Calculated properties

The (101) surface of TaNbAl6 (space group P4/mmm) was studied in r²SCAN, where its surface energy equals 2.1 J/m².